DFT results

* tetragonal NiAl$_2$ in I4/mmm, (001)-plane biaxial strain: -0.5%: RPBE electronic DOS in a window of about ±0.2 eV centered on the Fermi energy 0.277 states/eV per atom, average electron speed at the Fermi level 7.731 10⁵ m/s, elastic strain energy 0.463 meV per atom, average in-plane stress (σ$_{xx}$ + σ$_{yy}$)/2 (tensile > 0) -0.669 GPa
* monoclinic GeSi$_2$C$_2$Sn in Cm, +1.5% strain along [010], no Poisson relaxation: r2SCAN electronic DOS in a window of about ±0.2 eV centered on the Fermi energy 0.030 states/eV per atom, elastic strain energy 2.396 meV per atom, uniaxial stress (+ tensile, − compressive) 3.510 GPa